Computed values

Be2K2AsP [P-6m2], neutral Be_As, 24-atom cell, from the pure elements | DFT (PBE) | energy of formation: 4.67 eV
beta-GaInO3 | DFT (PBE) | bulk modulus B_0: 131 GPa